DFT results

According to HSE06 hybrid DFT, hexagonal BaAu intermetallic (P63/mmc) (on the lattice of BaIr) has a calculated band gap of 0.00 eV.

According to PBEsol+DMFT, antiperovskite Mn3CuN (Pm-3m) (remark: not the ground state) has a calculated band gap of 0.00 eV.

At the LAK level, Na2Li2Ca4SbAsP2 (Pm) shows a calculated band gap of 1.98 eV.

At the HISS level, Na2InGaH4 (Amm2) shows a calculated band gap of 1.71 eV.

At the HISS level, monoclinic lanthanum gallium tin germanide La4Ga2Sn3Ge3 (C2) shows a calculated band gap of 0.00 eV.

At the BEEF-vdW level, cubic rubidium bismuth selenide Rb3BiSe4 (I-43m) shows a calculated band gap of 0.72 eV.

At the r2SCAN+D3(BJ)+SOC level, hexagonal VO2 (vanadium(IV) oxide) (P63/mmc) shows a calculated band gap of 0.00 eV. As measured, VO2 (P21/c) has a band gap of 0.7 eV (300 K).

According to HSE06 hybrid DFT, orthorhombic Al3As2N (Cmc21) has a calculated band gap of 2.29 eV.

According to QSGW, SrAl2S4 (I422) (-1.6% biaxial strain in the (110) plane) has a calculated band gap of 5.99 eV.

At the rVV10 level, triclinic Ag2Au2Br3Cl5 (P1) shows a calculated band gap of 0.38 eV.

At the GW (G₀W₀@r2SCAN) level, GaAlSeS (P3m1) (-3% biaxial strain in the (0001) plane) shows a calculated band gap of 2.40 eV.

At the PBEsol+DMFT level, trigonal ScMn3Pb2 intermetallic (P-3m1) (remark: not the ground state) shows a calculated band gap of 0.00 eV.